Computed values

NiZn2ScB [No. 123]; PBEsol; formation energy per atom: -0.08 eV atom⁻¹
ZrTeSeCl2 [No. 8]; r²SCAN+D3(BJ); formation energy per atom: -1.47 eV atom⁻¹
PbMgCs2S4 [No. 121]; SevenNet-l3i5 (machine-learned potential); formation energy per atom: -0.88 eV atom⁻¹
Si4CGe3 [No. 115]; MS2 (remark: doubtful: it includes the strain energy of another functional's geometry); formation energy per atom: 0.26 eV atom⁻¹
Ge3Si2C [I-4m2]; r²SCAN; formation energy per atom: 0.38 eV atom⁻¹
InAsO4 (indium arsenate) [No. 141]; PBEsol; formation energy per atom: -1.41 eV atom⁻¹; vs lab value: InAsO4 (phase not stated): formation enthalpy = -233.8 kcal/mol (298 K)
PbGe5 [No. 186]; HSE06 (remark: doubtful: it includes the strain energy of another functional's geometry); formation energy per atom: 0.17 eV atom⁻¹
Ga2Pd2YLa [No. 164]; PBEsol; formation energy per atom: -0.85 eV atom⁻¹
Al9WTi2 [No. 69]; PBEsol; formation energy per atom: -0.34 eV atom⁻¹
GaBP2 [P3m1]; r²SCAN+D3(BJ) (remark: doubtful: it includes the strain energy of another functional's geometry); formation energy per atom: -0.20 eV atom⁻¹
NiRuSc2 [No. 123]; LDA; formation energy per atom: -0.61 eV atom⁻¹
W2CuCoP4 [No. 164]; SevenNet-0 (machine-learned potential); formation energy per atom: -0.37 eV atom⁻¹
InRh2Li [No. 225]; PET-OMat-S (machine-learned potential); formation energy per atom: -0.30 eV atom⁻¹
VNaTe3 [No. 20]; vdW-DF-cx (remark: doubtful: it includes the strain energy of another functional's geometry); formation energy per atom: -0.38 eV atom⁻¹
AuYO2 [No. 166]; r²SCAN; formation energy per atom: -2.50 eV atom⁻¹
ordered Mo0.25W0.75O3 [No. 8]; PBEsol; formation energy per atom: -2.15 eV atom⁻¹
RhSrCl6 [No. 166]; SevenNet-l3i5 (machine-learned potential) (remark: doubtful: it relaxed to a cell whose proportions differ from the given one's by over 8%); formation energy per atom: -1.20 eV atom⁻¹
ordered CsK1.5Na0.5H2Cl [No. 5]; r²SCAN; formation energy per atom: -0.89 eV atom⁻¹
GaZn3N4 [No. 215]; PET-OMAD-S (machine-learned potential); formation energy per atom: 0.25 eV atom⁻¹
PtAl3Mo4 [No. 42]; SevenNet-l3i5 (machine-learned potential); formation energy per atom: -0.23 eV atom⁻¹
Cd4BeSe3Te2 [No. 44]; r²SCAN+D4 (remark: doubtful: it includes the strain energy of another functional's geometry); formation energy per atom: -0.62 eV atom⁻¹
ZnIrScY [No. 216]; PBEsol; formation energy per atom: -0.61 eV atom⁻¹
TiRu2 [Cmmm]; PBEsol; formation energy per atom: -0.26 eV atom⁻¹
NbYN2 [No. 194]; PET-OMAD-S (machine-learned potential); formation energy per atom: -1.67 eV atom⁻¹